First-principles data

[phonons at Γ and the response to a field (r²SCAN)] Ga₂GeS (I4̄2d), temperature: 900, bands: hse06, carriers: holes, doping: 19: static relative permittivity supplied to AMSET = 15.3, effective polar optical phonon energy = 36 meV
[r²SCAN, with independent particles] neptunium dodecaboride (NpB₁₂) (Fm3̄m): thin-film extinction coefficient (k) at λ = 365 nm = 2.34, Re(ñ) of the film at 365 nm = 2.31
[HSE06 hybrid DFT] Ag2GeO3 (P212121): theoretical min. direct gap = 1.33 eV
[r²SCAN+U] monoclinic tungstia (P2₁/c): shear modulus = 48 GPa, elastic modulus (E) = 104 GPa
[r²SCAN+U] HfTi2O3 (P-6): max. atomic moment = 0.70 μ_B, saturation magnetisation μ_0M_s = 0.00 T
[HSE06 hybrid DFT] Cs₂WO₃(TeO₃) (P2₁3): cell volume per atom = 19.0 Å³ per atom
[r2SCAN meta-GGA] cadmium germanium diphosphide (CdGeP₂) (Pna2₁): theoretical density = 4.56 g cm⁻³, ΔE vs. competing phases = -15 meV/atom, cohesive energy (E_coh) = 3.10 eV/atom; vs experiment: CdGeP2 (chalcopyrite, I-42d): density = 4.48 g/cm³
[HSE06 hybrid DFT] BaWNF5 (Pmn21): theoretical min. direct gap = 5.08 eV, theoretical electronic band gap E_g with SOC included = 5.00 eV, theoretical density = 5.87 g cm⁻³, ΔE vs. competing phases = 39 meV/atom
[HSE06 hybrid DFT] Na5VS4 (Pbca) (remark: the magnetic order is undecided): total magnetic moment per atom = 0.20 Bohr magnetons per atom
[Eliashberg theory (on r²SCAN's linear response, with PBEsol's spin-orbit correction)] Ga₂SnGe₅ (P4̄2m), spin-orbit: if heavy: T_c (isotropic Migdal–Eliashberg) = 1.9 K, T_c (anisotropic Eliashberg, r2SCAN, any SOC correction included) = 1.9 K, electron-phonon coupling strength = 0.63, ω_log (r2SCAN, with any SOC correction) = 10.9 meV, Sommerfeld coefficient γ (r2SCAN, SOC-corrected where applicable) = 12.69 mJ/(mol K²), clean-limit London penetration depth (r2SCAN, with any spin-orbit correction) = 55 nm
[HSE06 hybrid DFT] spinel GeSi₂N₄: theoretical bandgap = 4.66 eV
[r²SCAN+U] ferric antimonate (FeSbO₄) (Cmmm): max. atomic moment = 4.03 μ_B, saturation magnetisation μ_0M_s = 0.00 T, energy of the lowest non-ferromagnetic order relative to the ferromagnetic state = -30 meV per magnetic atom